First-principles data

compound	case	theory	remark	result
aqueous cleavage of the Si-P bond of Si(OH)3-PH2 (a cluster model of phosphorus-doped silicon) by F⁻	with 3 extra explicit water molecules and 1 M etchant, via an associative route	ωB97M-V/SMD//B3LYP-D4	this method missed its lab check	electronic energy of the entrance-channel complex relative to the separated-reactant asymptote -61.4 kJ/mol; electronic energy of the first saddle point (Si–F bond formation) measured from the separated reactants -40.1 kJ/mol; first-intermediate (adduct) electronic energy relative to the free reactants -57.0 kJ/mol; electronic energy of the second saddle point (Si-P breaking) relative to the separated-reactant asymptote -36.7 kJ/mol; E_elec rel. to isolated reactants (2nd intermediate, bond broken, new group on centre) -59.7 kJ/mol; TS3 electronic energy (H transfer, vs. free reactants) -41.1 kJ/mol
aqueous cleavage of the Si-O bond of Si(C(CH3)3)(CH3)2-OSiH3 (a cluster model of a silylated oxide or low-k film) by F⁻	with 3 extra explicit water molecules and 1 M etchant, via an associative route	ωB97M-V/SMD//B3LYP-D4	this method missed its lab check	electronic energy of the entrance-channel complex relative to the separated-reactant asymptote -30.3 kJ/mol; electronic energy of the first saddle point (Si–F bond formation) measured from the separated reactants 34.2 kJ/mol; electronic energy of INT (adduct) relative to infinitely separated reactants 18.6 kJ/mol; electronic energy of the second saddle point (Si-O breaking) relative to the separated-reactant asymptote 27.2 kJ/mol; E_elec(PC) rel. to isolated reactants -4.2 kJ/mol
Si–N bond cleavage in water of the SiON model cluster Si(OSiH3)3–NHSiH3 by OH⁻ accompanied by N(CH3)4⁺	reactants plus 3 explicit H2O, preformed etchant complex conc. 1 M, associative mechanism	ωB97M-V/SMD//B3LYP-D4	this method missed its lab check	electronic energy of the entrance-channel complex relative to the separated-reactant asymptote -42.8 kJ/mol; electronic energy of the first saddle point (Si–O bond formation) measured from the separated reactants -49.8 kJ/mol; electronic energy of INT (adduct) relative to infinitely separated reactants -109.4 kJ/mol; electronic energy of the second transition state (Si–N bond breaking with 2 hydrogen transfers) with respect to the isolated reactants -45.8 kJ/mol; E_elec(PC) rel. to isolated reactants -118.2 kJ/mol
hydrolytic Ti–N bond scission by H2O in aqueous solution (oxidised titanium nitride surface modelled as a Ti(OH)3-NHTi(OH)3 cluster)	3 extra explicit H2O, pure water, hydrolysis reaction	ωB97M-V/SMD//B3LYP-D4	this method missed its lab check; includes the metal's uptake of water; the metal may hold too few waters; forms with a further bridge, which can be much lower, were left out	electronic energy of the entrance-channel complex relative to the separated-reactant asymptote -92.7 kJ/mol; electronic barrier to Ti–N bond scission measured from the separated reactants -58.5 kJ/mol; E_elec(PC) rel. to isolated reactants -143.8 kJ/mol
SiF3-Ge(GeH3)3 + CH3C(O)OOH reaction in water (Si-Ge bond oxidation, cluster model of SiGe)	stepwise oxidation mechanism, 3 additional explicit waters, etchant concentration 1 mol/L	ωB97M-V/SMD//B3LYP-D4	this method missed its lab check	electronic energy of the entrance-channel complex relative to the separated-reactant asymptote -36.7 kJ/mol; electronic energy ΔE of transition state 1 (hydrogen transfer and Si–O bond formation) referenced to the free reactants -21.2 kJ/mol; first-intermediate (adduct) electronic energy relative to the free reactants -39.8 kJ/mol; relative electronic energy of TS2 (Si–O bond forming, separated reactants = 0) -15.2 kJ/mol; INT2 (adduct) electronic energy relative to infinitely separated reactants -45.9 kJ/mol; electronic energy of the third transition state relative to the separated reactants (Ge-O forms, Si-Ge breaks and O-O breaks) -23.1 kJ/mol
Ge–Si bond oxidation in Ge(SiH3)3-SiH3 (SiGe model cluster) by aqueous ClO⁻	stepwise oxidation mechanism, 3 additional explicit waters, etchant concentration 1 mol/L	ωB97M-V/SMD//B3LYP-D4	this method missed its lab check	electronic energy of the entrance-channel complex relative to the separated-reactant asymptote -30.8 kJ/mol; electronic energy of the first saddle point (Si–O bond formation) measured from the separated reactants -28.8 kJ/mol; ΔE_elec(IM), bond not yet cleaved, referenced to separated reactants -30.2 kJ/mol; electronic energy of the second transition state relative to the separated reactants (Ge-O forms, Ge-Si breaks and O-Cl breaks) -19.6 kJ/mol; E_elec(PC) rel. to isolated reactants -427.5 kJ/mol
oxidation of the Ge-Ge bond in the Ge(GeH3)3-GeH3 cluster (a model for germanium) by H2O2 in the presence of HCl in aqueous medium	concerted oxidation pathway, 3 extra explicit waters, 1 mol L⁻¹ pre-associated etchant	ωB97M-V/SMD//B3LYP-D4	this method missed its lab check	electronic energy of the entrance-channel complex relative to the separated-reactant asymptote -29.6 kJ/mol; E_elec(PC) rel. to isolated reactants -386.8 kJ/mol
Si–Si bond cleavage by water in the Si cluster model Si(OH)3-SiH2F in the aqueous phase	extra explicit H2O: 3, medium: pure water, mechanism: associative	ωB97M-V/SMD//B3LYP-D4	this method missed its lab check	electronic energy of the entrance-channel complex relative to the separated-reactant asymptote -47.8 kJ/mol; electronic energy of the first saddle point (Si–O bond formation) measured from the separated reactants -9.2 kJ/mol; first-intermediate (adduct) electronic energy relative to the free reactants -11.2 kJ/mol; E_el(TS2) − E_el(separated reactants) for Si-Si cleavage and H transfer 35.6 kJ/mol; E_elec rel. to isolated reactants (2nd intermediate, bond broken, new group on centre) 16.1 kJ/mol; electronic energy of TS3 (3 H transfers) relative to the separated reactants 24.5 kJ/mol
NH3-promoted Si–N hydrolysis of the silicon nitride model cluster Si(NH2)F2-NHSiH3 in water	with 3 extra explicit water molecules and 1 M etchant, via an associative route	ωB97M-V/SMD//B3LYP-D4	this method missed its lab check	electronic energy of the entrance-channel complex relative to the separated-reactant asymptote -32.9 kJ/mol; electronic energy ΔE of transition state 1 (hydrogen transfer and Si–O bond formation) referenced to the free reactants -16.7 kJ/mol; first-intermediate (adduct) electronic energy relative to the free reactants -88.7 kJ/mol; electronic energy of the hydrogen-transfer transition state (TS2) referenced to the infinitely separated reactants -70.4 kJ/mol; INT2 (adduct) electronic energy relative to infinitely separated reactants -102.6 kJ/mol; TS3 electronic energy referenced to the free reactants (Si-O bond-forming step) -59.1 kJ/mol
OH⁻-induced rupture of the Si-O linkage in the Si(OSiH3)(OH)2-OH cluster (a model of SiO2) in aqueous solution	with 3 extra explicit water molecules and 1 M etchant, via an associative route	ωB97M-V/SMD//B3LYP-D4	this method missed its lab check	electronic energy of the entrance-channel complex relative to the separated-reactant asymptote -92.6 kJ/mol; electronic energy of the first saddle point (Si–O bond formation) measured from the separated reactants -44.4 kJ/mol; electronic energy of INT (adduct) relative to infinitely separated reactants -85.3 kJ/mol; electronic energy of the second transition state (Si–O bond breaking with hydrogen transfer) with respect to the isolated reactants -41.5 kJ/mol; E_elec(PC) rel. to isolated reactants -91.8 kJ/mol
aqueous cleavage of the Si-C bond of Si(OH)3-CH2F (a cluster model of a low-k film, as made or after a plasma) by acid hydrolysis with H3O⁺	with 3 extra explicit water molecules and 1 M etchant, via an associative route	ωB97M-V/SMD//B3LYP-D4	this method missed its lab check; probably too high, as the hydronium must stay beside the bond	electronic energy of the entrance-channel complex relative to the separated-reactant asymptote -40.3 kJ/mol; electronic energy of the first saddle point (Si–O bond formation) measured from the separated reactants 1.0 kJ/mol; electronic energy of INT (adduct) relative to infinitely separated reactants -11.1 kJ/mol; electronic energy of the second transition state (Si–C bond breaking with 2 hydrogen transfers) with respect to the isolated reactants 135.5 kJ/mol; E_elec(PC) rel. to isolated reactants -138.3 kJ/mol
aqueous SiH2(OH)-H + HF2⁻ reaction (Si-H bond broken)	with 3 extra explicit water molecules and 1 M etchant, via an associative route	ωB97M-V/SMD//B3LYP-D4	this method missed its lab check	electronic energy of the entrance-channel complex relative to the separated-reactant asymptote -32.1 kJ/mol; electronic energy of the first saddle point (Si–F bond formation) measured from the separated reactants -9.5 kJ/mol; electronic energy of INT (adduct) relative to infinitely separated reactants -24.1 kJ/mol; relative electronic energy of TS2 (Si–H scission with H transfer, separated reactants = 0) 4.4 kJ/mol; E_elec(PC) rel. to isolated reactants -130.8 kJ/mol
Si-N bond breaking by 2 HF (aqueous, Si3N4 cluster model Si(NHSiH3)(NH2)2-NH2)	reactants plus 3 explicit H2O, preformed etchant complex conc. 1 M, associative mechanism	ωB97M-V/SMD//B3LYP-D4	this method missed its lab check	electronic energy of the entrance-channel complex relative to the separated-reactant asymptote -79.2 kJ/mol; electronic energy of the first saddle point (Si–F bond formation) measured from the separated reactants -58.1 kJ/mol; first-intermediate (adduct) electronic energy relative to the free reactants -130.4 kJ/mol; INT2 (adduct) electronic energy relative to infinitely separated reactants -130.2 kJ/mol; relative electronic energy of TS2 (2 H transfers, separated reactants as zero) -120.7 kJ/mol; electronic energy of INT3 (adduct) relative to the separated reactants -161.3 kJ/mol
the aqueous cleavage of the Si-C bond of Si(OH)2F-CH3 (a cluster model of a low-k organosilicate) by HF with H3O⁺	3 further explicit waters, etchant at 1 mol/L, its parts already together, associative path	ωB97M-V/SMD//B3LYP-D4	this method missed its lab check	electronic energy of the entrance-channel complex relative to the separated-reactant asymptote -35.6 kJ/mol; electronic energy ΔE of transition state 1 (hydrogen transfer and Si–F bond formation) referenced to the free reactants -15.8 kJ/mol; electronic energy of INT (adduct) relative to infinitely separated reactants -32.0 kJ/mol; electronic energy of the second transition state (Si–C bond breaking with hydrogen transfer) with respect to the isolated reactants 81.8 kJ/mol; E_elec(PC) rel. to isolated reactants -132.8 kJ/mol
the aqueous cleavage of the B-O bond of B(OH)2-OSi(OH)3 (a cluster model of borosilicate glass) by OH⁻	2 further explicit waters, etchant at 1 mol/L, associative path	ωB97M-V/SMD//B3LYP-D4	this method missed its lab check	electronic energy of the entrance-channel complex relative to the separated-reactant asymptote -99.6 kJ/mol; electronic energy of the first saddle point (B–O bond formation) measured from the separated reactants -67.4 kJ/mol; first-intermediate (adduct) electronic energy relative to the free reactants -68.1 kJ/mol; relative electronic energy of TS2 (2 H transfers, separated reactants as zero) -57.4 kJ/mol; INT2 (adduct) electronic energy relative to infinitely separated reactants -116.6 kJ/mol; electronic energy of the third transition state (B–O bond breaking) with respect to the separated reactants -67.3 kJ/mol
NH3 attack on a WO2(OH)-OWO2OH cluster representing WO3 with W–O bond rupture in aqueous medium	3 additional explicit water molecules, 1 M etchant, pathway in which the metal first binds the incoming group	ωB97M-V/SMD//B3LYP-D4	this method missed its lab check; includes the metal's uptake of water; the metal may hold too few waters; forms with a further bridge, which can be much lower, were left out	electronic energy of the entrance-channel complex relative to the separated-reactant asymptote -164.7 kJ/mol; electronic energy of the first saddle point (W–N bond formation) measured from the separated reactants -97.5 kJ/mol; relative electronic energy of the intermediate with the bond uncleaved and a new ligand other than water at the metal center (separated reactants = 0) -149.3 kJ/mol; electronic energy of the second saddle point (W-O breaking) relative to the separated-reactant asymptote -105.3 kJ/mol
H3PO4-mediated Si–N bond breaking with H3O⁺ participation in the SiF3-N(SiH3)2 cluster model of SiN_x in aqueous media	reactants plus 3 explicit H2O, preformed etchant complex conc. 1 M, associative mechanism	ωB97M-V/SMD//B3LYP-D4	this method missed its lab check	electronic energy of the entrance-channel complex relative to the separated-reactant asymptote -37.2 kJ/mol; electronic energy of the first saddle point (Si–O bond formation) measured from the separated reactants -37.3 kJ/mol; electronic energy of the hydrogen-transfer transition state (TS2) referenced to the infinitely separated reactants -24.6 kJ/mol; electronic energy of the third transition state (Si–N bond breaking) with respect to the separated reactants -32.4 kJ/mol
the aqueous cleavage of the Si-Si bond of SiH2F-SiH3 (a cluster model of silicon) by water (helped by H3PO4)	3 further explicit waters, etchant at 1 mol/L, associative path	ωB97M-V/SMD//B3LYP-D4	this method missed its lab check	electronic energy of the entrance-channel complex relative to the separated-reactant asymptote -32.5 kJ/mol; electronic energy ΔE of transition state 1 (hydrogen transfer and Si–O bond formation) referenced to the free reactants 33.0 kJ/mol; first-intermediate (adduct) electronic energy relative to the free reactants 28.8 kJ/mol; E_elec rel. to isolated reactants (2nd intermediate, bond broken, new group on centre) 46.7 kJ/mol; electronic energy of TS3 (2 H transfers) relative to the separated reactants 54.5 kJ/mol; E_elec(PC) rel. to isolated reactants -131.7 kJ/mol
W-O bond-breaking step in wet etching of WO3 (modeled by the WO2(OH)-OWO2OH cluster) by liquid water	4 extra explicit H2O, pure water, hydrolysis reaction	ωB97M-V/SMD//B3LYP-D4	this method missed its lab check; includes the metal's uptake of water; the metal may hold too few waters; forms with a further bridge, which can be much lower, were left out	electronic energy of the entrance-channel complex relative to the separated-reactant asymptote -135.3 kJ/mol; electronic barrier to W–O bond scission measured from the separated reactants -84.7 kJ/mol; E_elec(PC) rel. to isolated reactants -102.2 kJ/mol
aqueous-phase Si–O bond cleavage by H2O in a Si(CH3)(OH)2-OH cluster model of low-k organosilicate glass	extra explicit H2O: 3, medium: pure water, mechanism: associative	ωB97M-V/SMD//B3LYP-D4	this method missed its lab check	electronic energy of the entrance-channel complex relative to the separated-reactant asymptote -41.6 kJ/mol; electronic energy ΔE of transition state 1 (2 hydrogen transfers and Si–O bond formation) referenced to the free reactants 56.2 kJ/mol; electronic energy of INT (adduct) relative to infinitely separated reactants 51.9 kJ/mol; electronic energy of the second transition state (Si–O bond breaking with 2 hydrogen transfers) with respect to the isolated reactants 55.6 kJ/mol; E_elec(PC) rel. to isolated reactants -42.1 kJ/mol
the aqueous oxidation of the Ge-Ge bond of GeH(GeH3)(OH)-GeH3 (a cluster model of germanium) by peracetic acid with HF	3 further explicit waters, etchant at 1 mol/L, its parts already together, multistep oxidation	ωB97M-V/SMD//B3LYP-D4	this method missed its lab check	electronic energy of the entrance-channel complex relative to the separated-reactant asymptote -43.4 kJ/mol; electronic energy of INT (adduct) relative to infinitely separated reactants -31.5 kJ/mol; E_elec(PC) rel. to isolated reactants -432.2 kJ/mol
H3PO4 attack on a Si(OH)2F-OSi(OH)3 cluster representing SiO2 with Si–O bond rupture in aqueous medium	with 4 extra explicit water molecules and 1 M etchant, via an associative route	ωB97M-V/SMD//B3LYP-D4	this method missed its lab check	electronic energy of the entrance-channel complex relative to the separated-reactant asymptote -71.2 kJ/mol; electronic energy ΔE of transition state 1 (hydrogen transfer and Si–O bond formation) referenced to the free reactants -48.4 kJ/mol; first-intermediate (adduct) electronic energy relative to the free reactants -62.7 kJ/mol; electronic energy of the hydrogen-transfer transition state (TS2) referenced to the infinitely separated reactants -16.7 kJ/mol; INT2 (adduct) electronic energy relative to infinitely separated reactants -28.3 kJ/mol; electronic energy of the third transition state (Si–O bond breaking) with respect to the separated reactants -28.4 kJ/mol
Ge-Si bond breaking by acid hydrolysis (H3O⁺, aqueous) in the GeH(SiH3)(OH)-SiH3 cluster model of SiGe	adduct-free direct pathway, 1 M etchant, 3 added explicit waters	ωB97M-V/SMD//B3LYP-D4	this method missed its lab check; probably too high, as the hydronium must stay beside the bond	electronic energy of the entrance-channel complex relative to the separated-reactant asymptote -43.3 kJ/mol; E_elec(PC) rel. to isolated reactants -47.5 kJ/mol
aqueous oxidation of the Si-Si bond of SiH2-SiH2 in the ring SiH2(SiH2)5 (a cluster model of amorphous silicon) by H2O2	stepwise oxidation mechanism, 3 additional explicit waters, etchant concentration 1 mol/L	ωB97M-V/SMD//B3LYP-D4	this method missed its lab check	electronic energy of the entrance-channel complex relative to the separated-reactant asymptote -20.8 kJ/mol; electronic energy ΔE of transition state 1 (2 hydrogen transfers and Si–O bond formation) referenced to the free reactants 55.9 kJ/mol; electronic energy of INT (adduct) relative to infinitely separated reactants 53.2 kJ/mol; second-TS electronic energy referenced to the separated reactants, Si-O forms, Si-Si breaks, O-O breaks and H transfer 80.0 kJ/mol; E_elec(PC) rel. to isolated reactants -511.0 kJ/mol
the aqueous cleavage of the Si-Si bond of SiH(SiH3)2-SiH3 (a cluster model of silicon) by HF with acetic acid	3 further explicit waters, etchant at 1 mol/L, its parts already together, associative path	ωB97M-V/SMD//B3LYP-D4	this method missed its lab check	electronic energy of the entrance-channel complex relative to the separated-reactant asymptote -23.3 kJ/mol
breaking of an edge Si-H bond in SiH-H by the NH2O⁻ anion in water, on a ten-atom silicon cage with H caps mimicking a (100) face	with 3 extra explicit water molecules and 1 M etchant, via an associative route	ωB97M-V/SMD//B3LYP-D4	this method missed its lab check	electronic energy of the entrance-channel complex relative to the separated-reactant asymptote -30.6 kJ/mol; electronic energy of the first saddle point (Si–O bond formation) measured from the separated reactants -42.7 kJ/mol; electronic energy of INT (adduct) relative to infinitely separated reactants -58.9 kJ/mol; relative electronic energy of TS2 (Si–H scission with H transfer, separated reactants = 0) 8.8 kJ/mol; E_elec(PC) rel. to isolated reactants -99.1 kJ/mol
Si-C scission of SiF3-C6H5 by undissociated HF in water, modelling a low-k film before or after plasma exposure	with 3 extra explicit water molecules and 1 M etchant, via an associative route	ωB97M-V/SMD//B3LYP-D4	this method missed its lab check	electronic energy of the entrance-channel complex relative to the separated-reactant asymptote -28.5 kJ/mol; electronic energy ΔE of transition state 1 (hydrogen transfer and Si–F bond formation) referenced to the free reactants -17.3 kJ/mol; electronic energy of INT (adduct) relative to infinitely separated reactants -53.1 kJ/mol; electronic energy of the second transition state (Si–C bond breaking with 2 hydrogen transfers) with respect to the isolated reactants 59.7 kJ/mol; E_elec(PC) rel. to isolated reactants -147.8 kJ/mol
SiH(CH3)2-OSiH3 cluster (model of a silylated oxide or low-k film) undergoing Si-O bond scission by water in aqueous solution	pure water, 3 explicit water molecules added, direct reaction, no adduct formed	ωB97M-V/SMD//B3LYP-D4	this method missed its lab check	electronic energy of the entrance-channel complex relative to the separated-reactant asymptote -26.2 kJ/mol; electronic energy of the transition state relative to the separated reactants (Si-O forms, Si-O breaks and 4 H transfers) 74.1 kJ/mol; E_elec(PC) rel. to isolated reactants -15.0 kJ/mol
cleavage of the Ge(OH)-Ge back bond (the Ge-Ge bond) by aqueous HF2⁻ at a corner of a ten-atom Ge cluster capped with H, representing a Ge(111) face	with 3 extra explicit water molecules and 1 M etchant, via an associative route	ωB97M-V/SMD//B3LYP-D4	this method missed its lab check	electronic energy of the entrance-channel complex relative to the separated-reactant asymptote -37.9 kJ/mol; electronic energy ΔE of transition state 1 (hydrogen transfer and Ge–F bond formation) referenced to the free reactants 30.5 kJ/mol; first-intermediate (adduct) electronic energy relative to the free reactants 29.7 kJ/mol; E_elec rel. to isolated reactants (2nd intermediate, bond broken, new group on centre) 46.4 kJ/mol; electronic energy of TS3 (2 H transfers) relative to the separated reactants 68.5 kJ/mol; relative electronic energy of intermediate 3 (bond cleaved, new group bound to the central atom) vs. separated reactants 66.3 kJ/mol
reaction of the F⁻ anion with GeH2(SiH3)–SiH3 (model compound for SiGe) that cleaves the Ge–Si linkage in water	no further explicit waters, etchant at 1 mol/L, direct path with no adduct	ωB97M-V/SMD//B3LYP-D4	this method missed its lab check; with so few waters the separated reactants lie too high, so the etchant seems too reactive	electronic energy of the entrance-channel complex relative to the separated-reactant asymptote -2.8 kJ/mol; E_elec(PC) rel. to isolated reactants 66.7 kJ/mol
aqueous oxidation of the Si-H bond of Si(OSiH3)2(SiH3)-H (a cluster model of silicon's native oxide) by H2O2 with F⁻	3 additional explicit water molecules, 1 M preassociated etchant, stepwise oxidation	ωB97M-V/SMD//B3LYP-D4	this method missed its lab check	electronic energy of the entrance-channel complex relative to the separated-reactant asymptote -29.1 kJ/mol; electronic energy ΔE of transition state 1 (hydrogen transfer and Si–O bond formation) referenced to the free reactants -5.1 kJ/mol; electronic energy of INT (adduct) relative to infinitely separated reactants -13.5 kJ/mol; TS2 electronic energy relative to the reactant asymptote, concerted H-O formation, Si-H and O-O cleavage with H transfer 37.0 kJ/mol; E_elec(PC) rel. to isolated reactants -498.9 kJ/mol
In-P bond breaking by acid hydrolysis (H3O⁺, aqueous) in the In(OH)2(H2O)-PH2 cluster model of InP	hydrolytic pathway, 1 M etchant, 2 added explicit waters	ωB97M-V/SMD//B3LYP-D4	this method missed its lab check; includes the metal's uptake of water; the metal may hold too few waters	electronic energy of the entrance-channel complex relative to the separated-reactant asymptote -108.9 kJ/mol; electronic energy of the first transition state relative to the separated reactants (3 H transfers) -5.0 kJ/mol; electronic energy of the intermediate relative to the separated reactants (with the bond whole and no new group other than water on the metal) -72.1 kJ/mol; electronic energy of the second saddle point (In-P breaking) relative to the separated-reactant asymptote -56.7 kJ/mol; E_elec(PC) rel. to isolated reactants -66.7 kJ/mol